* Al$_3$PAs$_2$ (Imm2, #44): PET-OMat-S (machine-learned potential) formation energy from the elements -0.53 eV/atom
* Ge$_2$BiGaTe$_5$ (Cm, #8): r2SCAN meta-GGA mean distance between the gallium site and the 6 closest atoms 3.020 angstrom
* YAgSeS (Cm, #8): WC computed band gap E$_g$ 1.72 eV
* Cu$_2$CdGeSe$_2$Te$_2$ (C2, #5): HSE06 hybrid DFT (remark: doubtful: it includes the strain energy of another functional's geometry) formation energy from the elements -0.37 eV/atom
* Ti$_2$PtNiGe$_2$ (R3m, #160), +2% uniaxial strain along [0001], other dimensions held: DFT (PBEsol) (remark: without LO-TO splitting) top zone-centre optical mode 284 cm^-1
* lithium hexafluorostannate (P-31m, #162): RS-DDH computed band gap E$_g$ 10.45 eV
* W$_2$MoRu (Fm-3m, #225): PET-OMAD-S (machine-learned potential) minimum optical phonon frequency ω$_{min}$ at the Γ point (imaginary modes negative) 94.96 cm^-1
* Zr$_3$InB (Pm-3m, #221): DFT (PBEsol) B$_0$ 122 GPa
* PbBiVO$_5$ (P-1, #2), -1.5% uniaxial strain along [001], other dimensions held: r2SCAN meta-GGA ε(0) 23.6
* Hg4Se3Te (R3m): Stillinger-Weber (force field) minimum optical phonon frequency ω$_{min}$ at the Γ point (imaginary modes negative) 28.85 cm^-1
* silver tetrathiophosphate (P-43m, #215), +1.5% biaxial strain in the (111) plane: HSE06 hybrid DFT unit-cell parameter a 5.646 angstrom, density ρ 4.457 g cm⁻³, average nearest-neighbor distance 2.251 angstrom, minimum distance from Ag to its nearest neighbors 2.566 angstrom, maximum distance from Ag to its first-shell neighbors 2.623 angstrom, lattice strain perpendicular to the (111) planes -1.634 %
* AlYSn$_2$ (I4/mmm, #139): r2SCAN meta-GGA formation energy from the elements -0.37 eV/atom
* Ti6ZnAs2 (P-62m): HSE06 hybrid DFT C$_{33}$ 183.2 GPa, C$_{44}$ 97.69 GPa, Poisson's ratio from the Hill-averaged bulk and shear moduli 0.265, longitudinal wave velocity of the polycrystalline aggregate 6.577 km s⁻¹, shear sound speed (polycrystalline) 3.717 km s⁻¹, Debye characteristic temperature from elastic data 489.7 K
* K$_2$BaSrI$_6$ (R3, #146): r2SCAN meta-GGA unit-cell parameter a 8.751 angstrom, c 22.90 angstrom, density ρ 3.492 g cm⁻³, average nearest-neighbor distance 3.354 angstrom, minimum distance from Ba to its nearest neighbors 3.425 angstrom, maximum distance from Ba to its first-shell neighbors 3.482 angstrom
* Sr$_2$AuP (R-3m, #166): DFT (PBEsol) formation energy from the elements -0.83 eV/atom
* Li$_2$TaNbO$_6$ (Imm2, #44): MACE-MPA-0 (machine-learned potential) formation energy from the elements -2.68 eV/atom
* chlorargyrite (silver(I) chloride): DFT (PBEsol) ε(0) 12.4 [measured: static permittivity 12.3 (at 2 MHz)]
* CuCd2InS4 (I-42m): HISS minimum optical phonon frequency ω$_{min}$ at the Γ point (imaginary modes negative) 66.43 cm^-1
* Ca$_2$LaTaO$_6$ (R-3, #148), +1.6% biaxial strain in the (0001) plane, other dimensions held: DFT (PBEsol) ε(0) 31.6 [measured: unstrained Ca2LaTaO6 (P21/c): static permittivity 23 (ceramic, at microwave frequency)]
* InSbS$_4$ (P2/m, #10), -0.5% uniaxial strain along [010]: optPBE-vdW computed minimum direct band gap 0.541 eV
* CrFe$_4$Co (F-43m, #216): PBEsol+DMFT computed band gap E$_g$ 0.00 eV
* ZnInGaSe$_3$Te (P1, #1): DD-RSH-CAM computed band gap E$_g$ 2.21 eV
* Ba$_2$SnBi (P4/mmm, #123): PBEsol+D3 density of states within about 0.4 eV of the Fermi energy 0.566 states/eV per atom
* cadmium diphosphide (P6$_3$/mmc, #194): r2SCAN meta-GGA computed band gap E$_g$ 0.00 eV [measured: CdP2 (phase not stated): band gap 2.02 eV]